Calculated properties

crystal; space group; system; functional; remark; result
Mo2C; Pbcn; Ta interstitial (Ta_i); r²SCAN; "not checked against measurements; it pushes an atom of Mo off its site"; solution energy of Ta relative to bulk Ta 4.95 eV
NbSi2; P6222; Cd replacing Si (Cd_Si), rich limits from the elemental reference phases or the onset of spontaneous vacancy formation, neglecting secondary compound phases; PBEsol on r2SCAN geometries; not checked against measurements; "solution energy of Cd under Nb-rich conditions, relative to bulk Cd 1.27 eV; solution energy of Cd under Si-rich conditions, relative to bulk Cd 2.26 eV"
amorphous SiO2 with one OH group to six Si, containing one interstitial Ni atom; -; net charge -1, Fermi energy at midgap, cell average over ground-state sites; PBEsol on r2SCAN geometries; "not checked against measurements; the glass is a bond-switching model; the glass settled further in some cells"; "solution energy relative to bulk Ni 4.56 eV; solution energy (atomic Ni reference) -0.90 eV"
NiSi; Pnma; Ir replacing Si (Ir_Si), rich limits from the elemental reference phases or the onset of spontaneous vacancy formation, neglecting secondary compound phases; r²SCAN; not checked against measurements; "solution energy of Ir under Ni-rich conditions, relative to bulk Ir 1.16 eV; solution energy of Ir under Si-rich conditions, relative to bulk Ir 2.11 eV"